DFT results

a (100)-oriented BaMgAg surface (#139) (film 9.4 angstroms in thickness) was studied in r2SCAN+SOC (remark: doubtful), where its DOS near E$_F$ (about ±0.2 eV) equals 0.622 states/eV per atom. Within rev-vdW-DF2, a (100)-oriented NbWMo$_4$ surface (#35) (film 4.7 angstroms in thickness) is found to have a DOS near E$_F$ (about ±0.2 eV) of 1.076 states/eV per atom. The (110) surface of W2Pt3Pd (Pmm2) (9.0 Å film) was studied in GGA-PBEsol, where its DOS near E$_F$ (about ±0.2 eV) equals 0.585 states/eV per atom. Within GGA-PBEsol, a (11$\bar{2}$0)-oriented SrLaIr$_2$Ga$_2$ surface (#164) (film 8.6 angstroms in thickness) is found to have a DOS near E$_F$ (about ±0.2 eV) of 0.566 states/eV per atom. a (110)-oriented AuAgSb surface (#216) (film 4.5 angstroms in thickness) was studied in r²SCAN, where its DOS near E$_F$ (about ±0.2 eV) equals 0.505 states/eV per atom. a (11$\bar{2}$0)-oriented Ni$_3$Cu surface (#166) (film 3.7 angstroms in thickness) was studied in BEEF-vdW, where its DOS near E$_F$ (about ±0.2 eV) equals 1.300 states/eV per atom, its spin polarization near the Fermi level equals -70.16 % and its largest local spin magnetic moment μ$_{spin}$ equals 0.768 μ_B. a (100)-oriented MoCr$_3$Rh$_4$ surface (#139) (film 7.5 angstroms in thickness) was studied in r²SCAN (remark: not the ground state; doubtful), where its DOS near E$_F$ (about ±0.2 eV) equals 1.123 states/eV per atom and its largest local spin magnetic moment μ$_{spin}$ equals 3.588 μ_B. Within MS-PBEl, a (110)-oriented InSn$_2$Te$_4$ surface (#122) (film 7.4 angstroms in thickness) is found to have a DOS near E$_F$ (about ±0.2 eV) of 0.384 states/eV per atom. Within r²SCAN, Hf2ZrCN2 (Immm) is found to have a DOS near E$_F$ (about ±0.2 eV) of 0.260 states/eV per atom. Within LDA, HfFeGe (P4/nmm) is found to have a DOS near E$_F$ (about ±0.2 eV) of 0.501 states/eV per atom. NpFe$_2$Si$_2$ (#139) was studied in GGA-PBEsol, where its DOS near E$_F$ (about ±0.2 eV) equals 2.164 states/eV per atom, its spin polarization near the Fermi level equals 71.14 % and its largest local spin magnetic moment μ$_{spin}$ equals 3.066 μ_B. Within SCAN+rVV10, the (100) surface of Ti2Ta2Zn (Fmmm) (6.9 Å film) is found to have a DOS near E$_F$ (about ±0.2 eV) of 1.363 states/eV per atom. a (110)-oriented LaYNiCu surface (#216) (film 4.9 angstroms in thickness) was studied in GGA-PBEsol, where its DOS near E$_F$ (about ±0.2 eV) equals 0.880 states/eV per atom. a (010)-oriented Hf$_2$Co$_2$Zn surface (#71) (film 10.3 angstroms in thickness) was studied in HSE12, where its DOS near E$_F$ (about ±0.2 eV) equals 0.357 states/eV per atom. Within HSE06, Fe3Ir (Pmmn) is found to have a DOS near E$_F$ (about ±0.2 eV) of 0.429 states/eV per atom, a spin polarization near the Fermi level of -49.06 % and a largest local spin magnetic moment μ$_{spin}$ of 3.118 μ_B. Within GGA-PBEsol, a (110)-oriented Heusler YCu$_2$In surface (#225) (film 4.6 angstroms in thickness) (remark: doubtful) is found to have a DOS near E$_F$ (about ±0.2 eV) of 0.546 states/eV per atom. Within r2SCAN+SOC, the (100) surface of BaIrGe (P4/nmm) (10.5 Å film) is found to have a DOS near E$_F$ (about ±0.2 eV) of 0.552 states/eV per atom. The (100) surface of UCuBi2 (P4/nmm) (6.8 Å film) was studied in HSE06 (remark: not the ground state), where its DOS near E$_F$ (about ±0.2 eV) equals 0.287 states/eV per atom, its spin polarization near the Fermi level equals 3.76 % and its largest local spin magnetic moment μ$_{spin}$ equals 2.624 μ_B. Within HSE06, a (001)-oriented bct Sn surface (#139) (film 11.8 angstroms in thickness) (remark: doubtful) is found to have a DOS near E$_F$ (about ±0.2 eV) of 0.519 states/eV per atom. Within r²SCAN, a slab cut parallel to the (110) plane of Sc$_2$NiGa (≈9-Å-thick layer with the outermost Ni substituted by Cu, indices in the ordered crystal's lattice basis) is found to have a DOS near E$_F$ (about ±0.2 eV) of 0.764 states/eV per atom. Within SG4, the (10-11) surface of Ni2AuSn4 (R-3m) (3.6 Å film) (remark: doubtful) is found to have a DOS near E$_F$ (about ±0.2 eV) of 0.802 states/eV per atom. a (001)-oriented FePt$_2$ surface (#139) (film 11.3 angstroms in thickness) was studied in MS-B86bl, where its DOS near E$_F$ (about ±0.2 eV) equals 0.667 states/eV per atom, its spin polarization near the Fermi level equals -27.43 % and its largest local spin magnetic moment μ$_{spin}$ equals 3.194 μ_B. Within HSE06, Ga3Al2N2Sb3 (Cm) is found to have a DOS near E$_F$ (about ±0.2 eV) of 0.065 states/eV per atom. Within LDA, Mo$_2$GaB (#194) is found to have a DOS near E$_F$ (about ±0.2 eV) of 0.525 states/eV per atom. TaSn (#198) was studied in HSE06, where its DOS near E$_F$ (about ±0.2 eV) equals 0.270 states/eV per atom. Within TASK, Zr$_4$Sn$_2$CN (#164) is found to have a DOS near E$_F$ (about ±0.2 eV) of 0.364 states/eV per atom. Within HSE12s, a (110)-oriented CaSc$_4$Pd$_5$ surface (#123) (film 9.4 angstroms in thickness) is found to have a DOS near E$_F$ (about ±0.2 eV) of 0.535 states/eV per atom. a (101)-oriented Ti$_5$AlSn$_2$ surface (#140) (film 11.5 angstroms in thickness) was studied in r2SCAN+D3(BJ)-ATM, where its DOS near E$_F$ (about ±0.2 eV) equals 1.103 states/eV per atom. MgCe$_2$Ni$_2$ (#127) was studied in PBEsol+SOC, where its DOS near E$_F$ (about ±0.2 eV) equals 1.956 states/eV per atom. A (110) film of TaPt5 (about 14 Å thick ({311} on the underlying cubic axes), with Pd for the outermost Pt) was studied in BEEF-vdW, where its DOS near E$_F$ (about ±0.2 eV) equals 0.605 states/eV per atom. a (10$\bar{1}$0)-oriented Y$_3$Ir$_2$NiAl$_3$ surface (#189) (film 17.9 angstroms in thickness) was studied in r²SCAN, where its DOS near E$_F$ (about ±0.2 eV) equals 0.642 states/eV per atom. Within HSE06, a (10$\bar{1}$0)-oriented Ca$_3$PtGa$_3$Sn$_2$ surface (#189) (film 12.5 angstroms in thickness) is found to have a DOS near E$_F$ (about ±0.2 eV) of 0.380 states/eV per atom.